Computed values

* Sr2InAl7 [P-4m2]: r2SCAN plasma frequency 4.18 eV, rms Fermi velocity 8.33 ×10⁵ m/s, resistivity times mean free path 25.5 ×10⁻¹⁶ Ω m², lowest plasma frequency 1.99 eV, highest plasma frequency 4.92 eV, resistivity times mean free path along best axis 18.8 ×10⁻¹⁶ Ω m²
* La1 Si2 Sr1 [Amm2, #38]: r2SCAN magnetisation 0.067 T, spin polarisation at Fermi level 6 %